Crystal, Space group, Case, Functional, ΔE_sub [eV]
Co4NiSi10, C2/m, "Ga substituting for Si (site 4 of 5), 1 in 30", r2SCAN meta-GGA, 0.4